Relaxed structures from a DFT study of RhCl(CO)2 adsorbed on Si-terminated MnP-type RhSi(011) (axes b < a < c) precovered with 7.6 CH3 per nm²

They can include metastable forms and reference structures, such as a clean host or a free molecule. Learned potentials proposed many of the starting structures, and made any amorphous part.

A slab (C12H36Rh48Si48), relaxed in rev-vdW-DF2 with the first 48 atoms held:
144
Lattice="13.2151 0 0 -5.5688 11.9845 0 0 0 27.5" pbc="T T F"
Si 12.645 1.027 6
Si 5.431 1.414 6
Si 7.949 4.023 6
Si 0.735 4.41 6
Si 3.253 7.019 6
Si 9.255 7.406 6
Si -1.443 10.016 6
Si 4.559 10.403 6
Rh 10.353 0.718 6.726
Rh 1.421 2.201 6.726
Rh 5.657 3.714 6.726
Rh 9.94 5.197 6.726
Rh 0.961 6.71 6.726
Rh 5.244 8.194 6.726
Rh -3.735 9.707 6.726
Rh 0.548 11.19 6.726
Rh 3.475 0.243 6.992
Rh 7.711 1.756 6.992
Rh -1.221 3.239 6.992
Rh 3.015 4.752 6.992
Rh 7.298 6.235 6.992
Rh -1.681 7.748 6.992
Rh 2.602 9.231 6.992
Rh 6.838 10.744 6.992
Si 3.701 2.543 7.718
Si 9.702 2.93 7.718
Si -0.995 5.539 7.718
Si 5.006 5.926 7.718
Si 7.524 8.535 7.718
Si 0.31 8.922 7.718
Si 2.828 11.531 7.718
Si -4.386 11.918 7.718
Si 0.161 2.173 8.795
Si 6.162 2.559 8.795
Si 8.68 5.169 8.795
Si 1.466 5.556 8.795
Si 3.984 8.165 8.795
Si -3.23 8.552 8.795
Si -0.712 11.161 8.795
Si 5.289 11.548 8.795
Rh 6.848 0.35 9.521
Rh 11.084 1.863 9.521
Rh 2.152 3.346 9.521
Rh 6.388 4.859 9.521
Rh -2.544 6.343 9.521
Rh 1.692 7.856 9.521
Rh 5.975 9.339 9.521
Rh -3.004 10.852 9.521
Rh 4.228 1.384 9.734
Rh 8.433 2.936 9.698
Rh -0.46 4.385 9.718
Rh 8.059 7.38 9.696
Rh -0.957 8.927 9.713
Rh 3.347 10.371 9.749
Rh 3.735 5.918 9.753
Rh 7.589 11.963 9.769
Si 9.102 0.728 10.45
Si 1.97 1.096 10.486
Si 4.405 3.724 10.468
Si 10.473 4.069 10.472
Si -0.284 6.708 10.47
Si 5.767 7.07 10.464
Si 8.226 9.719 10.457
Si 1.061 10.064 10.498
Si 5.678 0.428 11.652
Si 11.618 0.8 11.717
Si 0.947 3.378 11.692
Si 6.938 3.815 11.696
Si 9.481 6.39 11.709
Si 2.216 6.8 11.67
Si 4.786 9.383 11.689
Si -2.47 9.763 11.682
Rh 7.699 1.598 12.16
Rh -1.394 3.152 12.208
Rh 7.14 6.164 12.159
Rh -1.698 7.564 12.164
Rh 6.798 10.538 12.179
Rh 3.371 0.073 12.279
Rh 4.969 2.605 12.381
Rh 9.195 4.116 12.39
Rh 2.914 4.588 12.355
Rh 0.271 5.596 12.43
Rh 4.506 7.1 12.411
Rh 8.801 8.573 12.374
Rh 2.483 9.087 12.358
Rh 4.103 11.585 12.383
Rh 0.623 1.07 12.493
Rh -0.174 10.14 12.457
Si 9.843 1.931 13.278
Si 2.725 2.248 13.306
Si 5.264 4.911 13.261
Si -2.024 5.306 13.282
Si 0.425 7.935 13.31
Si 6.549 8.277 13.28
Si -4.269 10.862 13.311
Si 1.849 11.354 13.267
C -1.376 11.492 14.218
H -0.879 10.484 14.337
C 2.328 5.138 14.363
C 3.239 8.821 14.367
C -0.053 1.523 14.503
H 2.423 6.216 14.507
H 3.667 7.814 14.537
H 4.901 0.271 14.551
H 1.29 4.837 14.608
H 4.037 9.55 14.552
H 12.266 0.914 14.659
H -0.294 2.585 14.664
H -2.2 11.424 14.925
H 2.994 4.633 15.065
C 5.702 4.74 15.114
H 2.437 8.963 15.095
H 0.722 1.218 15.206
C 9.939 1.905 15.183
C 2.872 2.247 15.208
C -2.328 5.474 15.156
C 0.253 7.882 15.212
C 6.438 8.278 15.183
C -4.258 10.576 15.196
C 1.771 11.583 15.158
H 6.691 5.197 15.272
H 7.037 0.632 15.384
H 5.763 3.683 15.413
H -2.715 6.482 15.371
H -0.814 7.718 15.416
H 3.86 2.645 15.485
H 10.145 4.74 15.5
H 5.737 7.511 15.536
H -3.684 9.673 15.456
H 7.911 10.412 15.485
H 10.092 0.889 15.575
H 2.806 1.226 15.6
H 8.974 2.278 15.565
H 10.741 2.551 15.56
H 7.435 8.05 15.594
H 6.114 9.253 15.576
H 2.773 11.427 15.584
H 2.104 2.853 15.704
H -1.396 5.33 15.726
H 0.824 7.072 15.688
H 0.541 8.833 15.682
H 1.071 10.895 15.653
H 4.978 5.25 15.767
H -3.883 11.416 15.797
